The reaction N-H* + MoOCl4 → N-MoCl4(OH)* on AlN(0001) with 3/4 ML NH₂ and 1/4 ML NH₃ on the top-layer Al atoms (1.00 nm² cell) was studied in r²SCAN+rVV10 (remark: this method missed its lab check on barriers; other bonds change too; the polar slab has an unscreened field), where its apparent barrier (transition state vs. separated reactants) equals 0.29 eV.
The reaction O-H* + HfCp2Me2 → O-Hf(C5H5)2Me* + CH4 (HfCp2Me2 = bis(cyclopentadienyl)dimethylhafnium) at a full inhibitor layer of trimethoxy(propyl)silane (bound by Si(nPr)(OMe)3 + H* → SiC5H13O2* + CH4O; 2.8 per nm²), less one molecule per cell, on a-SiO₂ (4.1 OH/nm²) (1.45 nm² cell) was studied in HSE06-D3(BJ)//r²SCAN+rVV10 (remark: not checked against measurements; one patch of a glass that a learned potential made; the slab has a lower form), where its apparent barrier (transition state vs. separated reactants) equals 0.15 eV, its activation energy from the adsorbed state equals 0.98 eV, its ΔE‡ shift of the TS level by the inhibitor (inhibited − uninhibited, best site on each) equals 0.99 eV, its E(adsorbed products) − E(separated reactants) equals -2.16 eV and its reaction energy from the separated reactants to the separated products equals -1.83 eV.
The reaction [C4H7O]* + HfCp(NMe2)3 → NMe2* + [C4H7O]Hf(C5H5)(NMe2)2* (HfCp(NMe2)3 = (cyclopentadienyl)tris(dimethylamido)hafnium) at a full inhibitor layer of butanal (bound by butanal → C4H7O* + ½ H2; 3.8 per nm²) on bare Ru(0001) (1.57 nm² cell) was studied in optB88-vdW//r²SCAN+rVV10 (remark: not checked against measurements; an unconfirmed saddle), where its apparent barrier (transition state vs. separated reactants) equals 1.86 eV and its activation energy from the adsorbed state equals 2.82 eV.
Within rev-vdW-DF2//r²SCAN+rVV10, the reaction [C2H3O2]* + Mo(NtBu)2(NMe2)2 → NMe2* + [C2H3O2]Mo(NtBu)2(NMe2) (Mo(NtBu)2(NMe2)2 = bis(tert-butylimido)bis(dimethylamido)molybdenum) at a full inhibitor layer of acetic acid (bound by AcOH + NH2* → C2H3O2* + NH3; 4.3 per nm²), less one molecule per cell, on amorphous Si₃N₄, surface groups: 4.3 NH₂/nm² + 4.3 NH/nm² (1.16 nm² cell) (remark: not checked against measurements; an unconfirmed saddle; its edge-sharing tetrahedra may be unusually reactive; one patch of a glass that a learned potential made; the slab has a lower form) is found to have an apparent barrier (transition state vs. separated reactants) of 1.55 eV and an activation energy from the adsorbed state of 2.39 eV.
The reaction Ru(tmm)(CO)3 → Ru(tmm)(CO)2* + CO* (Ru(tmm)(CO)3 = tricarbonyl(trimethylenemethane)ruthenium) at a full inhibitor layer of hexanethiol (bound by HexSH → C6H13S* + ½ H2; 5.6 per nm²), less one molecule per cell, on bare TiN(100) (1.78 nm² cell) was studied in r²SCAN+rVV10 (remark: not checked against measurements; a higher saddle may lie on the way; from a constrained structure, not a true saddle), where its apparent barrier (transition state vs. separated reactants) equals 1.72 eV and its ΔE‡ shift of the TS level by the inhibitor (inhibited − uninhibited, best site on each) equals 2.49 eV.
Within r²SCAN+rVV10, the reaction Si-CH3 + NH3 → Si-NH2 + CH4 of one molecule with one Si-CH3 bond in Si₂₇C₁₈O₄₅H₅₄ model of organosilicate glass (SiCOH) with a methyl-to-silicon ratio of 2:3 (at one 1.83 Å bond picked for a low transition state, with the attacked Si bonded to 3 O and 1 C, and the leaving C to 3 H and 1 Si at angles of 110°, 110° and 112° to the bond) (remark: barely checked against measurements; the glass is a bond-switching model; probably about 0.2 eV too low, to judge by coupled cluster on molecules) is found to have a transition-state energy relative to the gas-phase molecule and pristine glass of 1.76 eV and an activation energy E_a from the lowest-energy pre-reaction state at the bond of 1.47 eV.
Within r²SCAN+rVV10, the reaction SiH3(NiPr2) → C6H16NSi* + H* (by C-H scission; SiH3(NiPr2) = (diisopropylamino)silane) at a full inhibitor layer of butanethiol (bound by BuSH → C4H9S* + ½ H2; 6.1 per nm²) on pristine Cu(111) (1.48 nm² cell) (remark: not checked against measurements; a surface atom is drawn up, over an unknown barrier; from a constrained structure, not a true saddle) is found to have an apparent barrier (transition state vs. separated reactants) of 5.01 eV, an activation energy from the adsorbed state of 5.37 eV and a ΔE‡ shift of the TS level by the inhibitor (inhibited − uninhibited, best site on each) of 5.17 eV.
The reaction O-H* + MoO2Cl2 → O-MoO2Cl* + HCl at a full inhibitor layer of bis(dimethylamino)dimethylsilane (bound by SiMe2(NMe2)2 + H* → SiC4H12N* + C2H7N; 3.1 per nm²) on a-Ta₂O₅ (4.7 OH/nm²) (1.27 nm² cell) was studied in r²SCAN+rVV10 (remark: not checked against measurements; an unconfirmed saddle; one patch of a glass that a learned potential made; the slab has a lower form), where its apparent barrier (transition state vs. separated reactants) equals 0.46 eV, its activation energy from the adsorbed state equals 1.39 eV and its ΔE‡ shift of the TS level by the inhibitor (inhibited − uninhibited, best site on each) equals 1.71 eV.
The reaction O-H* + Hf(NMe2)4 → O-Hf(NMe2)3* + HNMe2 (Hf(NMe2)4 = tetrakis(dimethylamido)hafnium) at a full inhibitor layer of trimethoxy(phenyl)silane (bound by SiPh(OMe)3 + H* → SiC8H11O2* + CH4O; 2.5 per nm²), less one molecule per cell, on a-HfO₂ (6.7 OH/nm²) (1.19 nm² cell) was studied in HSE06-D3(BJ)//r²SCAN+rVV10 (remark: not checked against measurements; a higher saddle may lie on the way; a surface atom is drawn up, over an unknown barrier; an unconfirmed saddle; one patch of a glass that a learned potential made; the reference layer relaxed to a lower form), where its apparent barrier (transition state vs. separated reactants) equals 0.06 eV, its activation energy from the adsorbed state equals 1.11 eV and its ΔE‡ shift of the TS level by the inhibitor (inhibited − uninhibited, best site on each) equals 2.11 eV.
The reaction Mo(NtBu)2(NMe2)2 → Mo(NtBu)2(NMe2)* + NMe2* (Mo(NtBu)2(NMe2)2 = bis(tert-butylimido)bis(dimethylamido)molybdenum) at a full inhibitor layer of 3-hexyne (bound by hexyne → C6H9* + ½ H2; 3.4 per nm²), less one molecule per cell, on pristine W(110) (1.48 nm² cell) was studied in rev-vdW-DF2//r²SCAN+rVV10 (remark: not checked against measurements; a higher saddle may lie on the way; the inhibitors move aside, over an unknown barrier), where its apparent barrier (transition state vs. separated reactants) equals 3.21 eV, its activation energy from the adsorbed state equals 3.99 eV and its ΔE‡ shift of the TS level by the inhibitor (inhibited − uninhibited, best site on each) equals 7.96 eV.
The reaction [C4H7O]* + Mo(NtBu)2(NMe2)2 → NMe2* + [C4H7O]Mo(NtBu)2(NMe2)* (Mo(NtBu)2(NMe2)2 = bis(tert-butylimido)bis(dimethylamido)molybdenum) at a full inhibitor layer of butanal (bound by butanal → C4H7O* + ½ H2; 5.9 per nm²) on pristine Mo(110) (1.54 nm² cell) was studied in optB88-vdW//r²SCAN+rVV10 (remark: not checked against measurements; a structure isn't fully relaxed; from a constrained structure, not a true saddle), where its apparent barrier (transition state vs. separated reactants) equals 4.99 eV and its activation energy from the adsorbed state equals 5.93 eV.
The reaction B-O + HCl → B-Cl + H-O of one molecule with one B-O bond in Si₂₈B₆P₄O₇₅ glass (a borophosphosilicate with Si, B and P in the atomic proportions 14:3:2) (at one 1.37 Å bond picked for a low transition state, with the attacked B bonded to 3 O, and the leaving O to 1 B and 1 Si at an angle of 127° to the bond) was studied in r²SCAN+rVV10 (remark: barely checked against measurements; the glass is a bond-switching model; probably about 0.2 eV too low, to judge by coupled cluster on molecules; the attacked bond doesn't fully break), where its transition-state energy relative to the gas-phase molecule and pristine glass equals 0.70 eV and its activation energy E_a from the lowest-energy pre-reaction state at the bond equals 0.95 eV.
The reaction O-H* + MoO2Cl2 → O-MoO2Cl* + HCl at a full inhibitor layer of butanethiol (bound by BuSH + OH* → C4H9S* + H2O; 2.7 per nm²) on a-TiO₂ (4.1 OH/nm²) (1.46 nm² cell) was studied in optB88-vdW//r²SCAN+rVV10 (remark: not checked against measurements; an unconfirmed saddle; one patch of a glass that a learned potential made), where its apparent barrier (transition state vs. separated reactants) equals -0.55 eV, its activation energy from the adsorbed state equals 0.77 eV and its ΔE‡ shift of the TS level by the inhibitor (inhibited − uninhibited, best site on each) equals 0.23 eV.
Within r²SCAN+rVV10, the reaction [C6H5N]H* + Ru(EtCp)2 → [C6H5N]Ru(EtCp)* + EtCpH (Ru(EtCp)2 = bis(ethylcyclopentadienyl)ruthenium) at a full inhibitor layer of aniline (bound by aniline + OH* → C6H6N* + H2O; 4.5 per nm²), less one molecule per cell, on amorphous Al2O3 with 7.2 OH per nm² (1.11 nm² cell) (remark: not checked against measurements; a higher saddle may lie on the way; one patch of a glass that a learned potential made; the slab has a lower form) is found to have an apparent barrier (transition state vs. separated reactants) of 3.20 eV.
The reaction Si-H + HF → Si-F + H2 of one molecule with one Si-H bond in amorphous silicon nitride with excess silicon and 13 at.% incorporated H (SiN:H, simulated as Si₅₂N₅₆H₁₆) (at one 1.48 Å bond picked as typical, with the attacked Si bonded to 1 H and 3 N, and the leaving H to 1 Si) was studied in r²SCAN+rVV10 (remark: barely checked against measurements; the glass is a bond-switching model; probably about 0.2 eV too low, to judge by coupled cluster on molecules), where its transition-state energy relative to the gas-phase molecule and pristine glass equals 1.16 eV and its activation energy E_a from the lowest-energy pre-reaction state at the bond equals 1.63 eV.
The reaction Si-O + H2 → Si-H + H-O of one molecule with one Si-O bond in organosilicate glass (SiCOH) with CH2 as a quarter of its bridges (modelled as Si32C16O48H32) (at one 1.63 Å bond picked as typical, with the attacked Si bonded to 4 O, and the leaving O to 2 Si at an angle of 144° to the bond) was studied in r²SCAN on r²SCAN+rVV10 geometries (remark: barely checked against measurements; the glass is a bond-switching model; probably about 0.2 eV too low, to judge by coupled cluster on molecules), where its transition-state energy relative to the gas-phase molecule and pristine glass equals 2.95 eV and its activation energy E_a from the lowest-energy pre-reaction state at the bond equals 2.99 eV.
Within r²SCAN on r²SCAN+rVV10 geometries, the reaction Si-N + NH3 → Si-NH2 + H-N of one molecule with one Si-N bond in amorphous Si₄₆N₃₂C₂₆H₂₈ (SiCN:H, [H] = 21 at.%) (at one 1.84 Å bond picked for a low transition state, with the attacked Si bonded to 1 N and 3 C, and the leaving N to 3 Si at angles of 84° and 132° to the bond) (remark: barely checked against measurements; the glass is a bond-switching model; this glass's gap and easiest reactions may be those of defects; probably about 0.2 eV too low, to judge by coupled cluster on molecules) is found to have a transition-state energy relative to the gas-phase molecule and pristine glass of 0.21 eV and an activation energy E_a from the lowest-energy pre-reaction state at the bond of 0.28 eV.
The reaction Si-CH3 + H2O → Si-OH + CH4 of one molecule with one Si-CH3 bond in methyl-terminated OSG (SiCOH) with Me/Si ≈ 0.33 (Si₃₀C₁₀O₅₅H₃₀ cell) (mean over 3 typical bonds) was studied in r²SCAN on r²SCAN+rVV10 geometries (remark: barely checked against measurements; the glass is a bond-switching model; probably about 0.2 eV too low, to judge by coupled cluster on molecules), where its transition-state energy relative to the gas-phase molecule and pristine glass equals 1.88 eV and its activation energy E_a from the lowest-energy pre-reaction state at the bond equals 2.16 eV.
The reaction O-H* + RuO4 → O-RuO3(OH)* on amorphous Si2N2O with 1.7 NH2, 3.4 OH and 3.4 NH per nm² (1.18 nm² cell) was studied in rev-vdW-DF2//r²SCAN+rVV10 (remark: r2SCAN+rVV10 missed its lab check on barriers; its edge-sharing tetrahedra may be unusually reactive; one patch of a glass that a learned potential made; the slab has a lower form), where its apparent barrier (transition state vs. separated reactants) equals 0.60 eV.
The reaction O-GaEt2* + H2O → O-GaEt(OH)* + C2H6 (co-reactant's ligand exchange; following O-H* + GaEt3 → O-GaEt2* + C2H6; the grafted Ga is bonded to two O of the surface) on amorphous InGaZnO4 with 6.9 OH per nm² (1.16 nm² cell) was studied in HSE06-D3(BJ)//r²SCAN+rVV10 (remark: r2SCAN+rVV10 missed its lab check on barriers; a lower path may exist; one patch of a glass that a learned potential made), where its apparent activation energy (TS relative to the separated reactants) equals 0.55 eV and its ΔE‡_rev (adsorbed products) equals 1.62 eV.
Within r²SCAN+rVV10, the reaction Si-H + H2 → Si-H + H2 of one molecule with one Si-H bond in amorphous Si₃₆N₂₂C₂₈H₅₄ (SiCN:H, [H] = 39 at.%) (at one 1.49 Å bond picked for a low transition state, with the attacked Si bonded to 1 H, 2 N and 1 C, and the leaving H to 1 Si) (remark: barely checked against measurements; the glass is a bond-switching model; other bonds change too; probably about 0.2 eV too low, to judge by coupled cluster on molecules) is found to have a transition-state energy relative to the gas-phase molecule and pristine glass of 2.35 eV and an activation energy E_a from the lowest-energy pre-reaction state at the bond of 2.45 eV.
The reaction Si-O + H2O → Si-OH + H-O of one molecule with one Si-O bond in amorphous La2Si2O7 (at one 1.61 Å bond picked for a low transition state, with the attacked Si bonded to 4 O, and the leaving O to 1 Si and 2 La at angles of 115° and 144° to the bond) was studied in PBE0-D3(BJ) on r²SCAN+rVV10 geometries (remark: barely checked against measurements; a learned potential made the glass; other bonds change too; probably about 0.2 eV too low, to judge by coupled cluster on molecules; the search is unsure in glasses with a metal; the highest of 2 saddles; the attacked bond doesn't fully break), where its transition-state energy relative to the gas-phase molecule and pristine glass equals 0.34 eV.